DFT results

Mo2N (molybdenum nitride) (I4_1/amd) / r2SCAN / absorption cross section per particle volume (C_abs/V) for a small sphere immersed in water, 400 to 700 nm 8.5 μm²/μm³ / absorption cross section per particle volume (C_abs/V) for a small sphere immersed in water, 700 to 1350 nm 4.9 μm²/μm³
Sr2Ag3Zn4In (P-4m2) / r2SCAN / absorption cross section per particle volume (C_abs/V) for a small sphere immersed in water, 400 to 700 nm 26 μm²/μm³ / absorption cross section per particle volume (C_abs/V) for a small sphere immersed in water, 700 to 1350 nm 3.5 μm²/μm³
MgRuP (P4/nmm) / r2SCAN / (ρλ)_max (worst transport axis) 38.7 ×10⁻¹⁶ Ω m²
Zr-Ga-Al compound Zr2GaAl2 (Fdd2) / r2SCAN / shear elastic modulus 77.6 GPa / E 190 GPa / negative ratio of transverse to axial strain 0.23 / ρ_calc 5.53 g/cm3 / K 116 GPa / universal anisotropy factor AU 0.11
HfCoIn (P-62m) / r2SCAN / atomic volume 17.3 Å^3/atom
ScNi6P4 (P-6m2) / r2SCAN / plasma frequency ωp 3.30 eV / rms Fermi velocity ⟨v_F²⟩^(1/2) 3.62 ×10⁵ m/s / λ × ρ0 17.2 ×10⁻¹⁶ Ω m² / minimum plasma frequency 2.99 eV / max. plasma freq. 3.84 eV / resistivity–mean free path product along the best axis 13.0 ×10⁻¹⁶ Ω m²
α-Rb2C2O4 / r2SCAN / shear elastic modulus 11.3 GPa / E 29.6 GPa / negative ratio of transverse to axial strain 0.31 / ρ_calc 3.21 g/cm3 / K 25.9 GPa / universal anisotropy factor AU 0.34
LiVOsSi (F-43m) / r²SCAN shifted to the HSE06 gap / RI (long-wavelength limit) 4.98 / high-frequency dielectric constant 24.8 / refractive index n (λ = 589 nm) 5.61 / threshold energy for direct absorption of 1 per micrometer 1.54 eV / computed absorption onset relative to the band gap 0.63 eV / threshold energy for direct absorption of 10 per micrometer 1.56 eV
C2H7O8PSr (P2_1/c) / r²SCAN+rVV10 / stiffness matrix element C46 2.9 GPa
Nb2Co4P3 (niobium cobalt phosphide) (P-62m) / r2SCAN / bulk modulus 245 GPa
Cu-Au-Zn compound Cu3Au2Zn8 (Cmmm) / r2SCAN / width of the hyperbolic region 0.00 eV / avg. Im ε_inter for λ from 800 to 2500 nm 56
Sr-Fe-Al compound SrFe2Al3 (Cmcm) / r2SCAN / Sr-4d N(EF) per eV per Sr atom 0.44 / Fe-3d N(EF) per eV per Fe atom 1.07 / Al-3p N(EF) per eV per Al atom 0.22